DFT results

## tetragonal VRuTaO6 (space group No. 102)
MS0 results
maximum local spin moment: 0.995 Bohr magnetons

## rhombohedral Na2InRhCl6 (space group No. 146)
mBEEF results
maximum local spin moment: 1.732 Bohr magnetons

## rutile VO2 (space group P42/mnm), at 4.5 GPa
hybrid DFT (HSE06) results
maximum local spin moment: 0.886 Bohr magnetons

## hexagonal VTe2 (space group No. 187), +1% (0001) biaxial strain
DFT-LDA results
maximum local spin moment: 1.087 Bohr magnetons

## monoclinic CaMnSe2O8 (space group No. 12), at the lattice parameters of CaMnS2O8
DFT (PBEsol) results
maximum local spin moment: 4.154 Bohr magnetons

## trigonal Pd4CuIn (space group No. 156), at the lattice parameters of Ag4CuIn
DFT (PBEsol) results
remark: doubtful
maximum local spin moment: 0.245 Bohr magnetons

## tetragonal CuAgCoBr4 (space group No. 82)
hybrid DFT (HSE06) results
maximum local spin moment: 2.657 Bohr magnetons

## LiLu2RuO6 (space group P21/c), -2.4% uniaxial strain along [010], other dimensions held
HISS results
maximum local spin moment: 1.913 Bohr magnetons
elastic strain energy: 5.743 meV per atom
tension-positive uniaxial stress: -7.156 GPa